Simulation summary

DFT-r2SCAN run on Hf6NbSn2 [P-62m] finished: elastic modulus c11 = 187 GPa, elastic modulus c12 = 82.4 GPa, elastic modulus c13 = 92.6 GPa, elastic modulus c33 = 121 GPa, elastic modulus c44 = 76.2 GPa
DFT-r2SCAN run on Er2S4Sr [Pnma, No. 62] finished: elastic modulus c44 = 44.1 GPa, elastic modulus c55 = 29.0 GPa, elastic modulus c66 = 33.6 GPa
r2SCAN+rVV10 run on CuLa6Sb2 [P-62m, No. 189] finished: elastic modulus c11 = 70.1 GPa, elastic modulus c12 = 26.9 GPa, elastic modulus c13 = 37.0 GPa, elastic modulus c33 = 76.5 GPa, elastic modulus c44 = 30.9 GPa
r2SCAN+rVV10 run on C14H18F2N6O6 [P-1, No. 2] finished: elastic modulus c24 = 5.1 GPa, elastic modulus c25 = -5.5 GPa, elastic modulus c26 = -6.8 GPa, elastic modulus c34 = 8.4 GPa, elastic modulus c35 = -7.0 GPa, elastic modulus c36 = -10.9 GPa
r2SCAN+U run on CaCr4(PO4)4 [P1] finished: elastic modulus c24 = -1.0 GPa, elastic modulus c25 = -12.2 GPa, elastic modulus c26 = 18.3 GPa, elastic modulus c34 = 10.3 GPa, elastic modulus c35 = -22.8 GPa, elastic modulus c36 = -0.9 GPa
DFT-r2SCAN run on AgLaOS [P4/nmm, No. 129] finished: elastic modulus c11 = 158 GPa, elastic modulus c12 = 54.8 GPa, elastic modulus c13 = 53.7 GPa, elastic modulus c33 = 96.2 GPa, elastic modulus c44 = 31.9 GPa, elastic modulus c66 = 49.2 GPa
r2SCAN+rVV10 run on C7H7BrN2O [P-1, No. 2] finished: elastic modulus c45 = 0.9 GPa, elastic modulus c46 = 3.8 GPa, elastic modulus c56 = -0.4 GPa
DFT-r2SCAN run on Ag2Se3Zr [P1, No. 1] finished: elastic modulus c44 = 23.0 GPa, elastic modulus c55 = 15.9 GPa, elastic modulus c66 = 12.1 GPa, elastic modulus c14 = -0.1 GPa, elastic modulus c15 = 0.7 GPa, elastic modulus c16 = -1.2 GPa
DFT-r2SCAN run on Fe2Pd4Pt3 [C2/m, No. 12] finished: elastic modulus c46 = 0.8 GPa
r2SCAN+U run on Y2MnPdO6 [P21/c] finished: elastic modulus c11 = 269 GPa, elastic modulus c12 = 161 GPa, elastic modulus c13 = 119 GPa, elastic modulus c22 = 321 GPa, elastic modulus c23 = 142 GPa, elastic modulus c33 = 267 GPa
DFT-r2SCAN run on C6Cs2IrLiN6 [Fm-3m, No. 225] finished: elastic modulus c11 = 51.4 GPa, elastic modulus c12 = 16.2 GPa, elastic modulus c44 = 1.5 GPa
DFT-r2SCAN run on AgCuO2 [C2/m] finished: elastic modulus c11 = 53.5 GPa, elastic modulus c12 = 40.6 GPa, elastic modulus c13 = 41.4 GPa, elastic modulus c22 = 307 GPa, elastic modulus c23 = 50.3 GPa, elastic modulus c33 = 85.8 GPa